Simulation summary

GGA-PBEsol gives ZrO2 with the monoclinic P21/c structure, Tm acceptors on 18.8% of the cation sublattice, O-site vacancies (4.69%) providing charge compensation (fully relaxed Zr26Tm6O61 supercell, one special quasi-random structure) (remark: not checked against measurements; the polar phase is strongly distorted; the monoclinic phase is strongly distorted) an energy above the polar orthorhombic phase (Pca2_1) of -20.8 meV per formula unit.

r2SCAN+rVV10 gives Mg-Ta co-doped m-ZrO2 (P21/c), 3.12 cat% Mg and 6.25 cat% Ta (fully relaxed Zr29Ta2MgO64 supercell, one special quasi-random structure) (remark: not checked against measurements) an energy above the polar orthorhombic phase (Pca2_1) of -33.4 meV per formula unit.

HSE06 on r2SCAN+rVV10 geometries predicts that tetragonal (P42/nmc) ZrO2 with Ge on 6.25% of the cation sites and Ti on 6.25% of the cation sites (stress-free, one quasi-random Zr28Ge2Ti2O64 cell) (remark: the same calculation in r2SCAN+rVV10 missed its lab check; the polar phase is strongly distorted) has an energy above the polar orthorhombic phase (Pca2_1) of -8.9 meV per formula unit.

LDA predicts that monoclinic (P21/c) ZrO2 with Ta on 6.25% of the cation sites and N on 3.12% of the anion sites (stress-free, one quasi-random Zr30Ta2O62N2 cell) (remark: not checked against measurements) has an energy above the polar orthorhombic phase (Pca2_1) of -46.7 meV per formula unit.

LDA predicts that calcium- and tantalum-codoped HfO2, space group Pbcn (No. 60), cation-site fractions 3.12% Ca and 6.25% Ta (fully relaxed Hf29Ta2CaO64 supercell, one special quasi-random structure) (remark: not checked against measurements) has an energy above the polar orthorhombic phase (Pca2_1) of 119.3 meV per formula unit.

LDA gives the tetragonal polymorph of Hf0.75Zr0.25O2 (P42/nmc) with silicon replacing 6.25% of the host cations (fully relaxed Hf23Zr7Si2O64 supercell, one special quasi-random structure) (remark: the same calculation in r2SCAN+rVV10 missed its lab check; the tetragonal cell is distorted, and is tetragonal only on average) an energy above the polar orthorhombic phase (Pca2_1) of -18.2 meV per formula unit.

r²SCAN predicts that magnesium- and tungsten-codoped HfO2, space group Pbcn (No. 60), cation-site fractions 6.25% Mg and 6.25% W (fully relaxed Hf28Mg2W2O64 supercell, one special quasi-random structure) (remark: not checked against measurements) has an energy above the polar orthorhombic phase (Pca2_1) of -6.8 meV per formula unit.

HSE06 on r2SCAN+rVV10 geometries gives Sc-V co-doped m-ZrO2 (P21/c), 9.38 cat% Sc and 9.38 cat% V (fully relaxed Zr26Sc3V3O64 supercell, one special quasi-random structure) (remark: not checked against measurements) an energy above the polar orthorhombic phase (Pca2_1) of -48.4 meV per formula unit.

r2SCAN+rVV10 predicts that Hf0.5Zr0.5O2 in the tetragonal P42/nmc structure with Eu replacing 12.5% of the cations, charge-balanced by vacancies on 3.12% of the O sites (fully relaxed Hf14Zr14Eu4O62 supercell, one special quasi-random structure) (remark: this method missed its lab check; the tetragonal cell is distorted, and is tetragonal only on average; nearer to cubic than to tetragonal) has an energy above the polar orthorhombic phase (Pca2_1) of -26.7 meV per formula unit.

GGA-PBEsol predicts that HfO2:Y,Gd (antipolar Pbca, Y = 6.25% of cations, Gd = 6.25% of cations, compensating V_O = 3.12% of O sites) (fully relaxed Hf28Y2Gd2O62 supercell, one special quasi-random structure) (remark: not checked against measurements) has an energy above the polar orthorhombic phase (Pca2_1) of -2.5 meV per formula unit.

HSE06 on r2SCAN+rVV10 geometries gives La-P co-doped m-Hf0.5Zr0.5O2 (P21/c), 6.25 cat% La and 6.25 cat% P (fully relaxed Hf14Zr14La2P2O64 supercell, one special quasi-random structure) (remark: not checked against measurements; the polar phase is strongly distorted; a more distorted form of the stress-free polar phase is lower) an energy above the polar orthorhombic phase (Pca2_1) of -86.3 meV per formula unit.

HSE06 on r2SCAN+rVV10 geometries predicts that tetragonal (P42/nmc) Hf0.25Zr0.75O2 with Ti on 6.25% of the cation sites (stress-free, one quasi-random Zr23Hf7Ti2O64 cell) (remark: the same calculation in r2SCAN+rVV10 missed its lab check) has an energy above the polar orthorhombic phase (Pca2_1) of 28.5 meV per formula unit.